gas-phase ion-pair formation e⁻ + TiCl(OEt) → Ti(OEt)⁺ + Cl⁻ + e⁻; CCSD(T)//ωB97X-D3(BJ) (remark: not checked against measurements); thermochemical threshold energy at 0 K: 7.85 eV
gas-phase ion-pair formation e⁻ + CNMe → CH2NC⁺ + H⁻ + e⁻, parent molecule: methyl isocyanide; ωB97M-V//ωB97X-D3(BJ) (remark: not checked against measurements); thermochemical threshold energy at 0 K: 12.56 eV
EI fragmentation Co(SiCl3)(CO) + e⁻ → [SiCl3]⁺ + Co(CO) + 2e⁻ (gas phase); PBE0-D3(BJ)//ωB97X-D3(BJ) (remark: not checked against measurements); thermochemical threshold energy at 0 K: 10.96 eV
gas-phase dissociative ionization e⁻ + MoO2Cl(OEt) → MoO2(OEt)⁺ + Cl + 2 e⁻; PBE0-D3(BJ)//ωB97X-D3(BJ) (remark: not checked against measurements); thermochemical threshold energy at 0 K: 12.78 eV